Simulation summary

With r²SCAN+rVV10, we obtain for the cesium rubidium cadmium antimonide CsRbCd₂Sb₂ [P3̄m1] an average volume per atom of 38 Å^3/atom.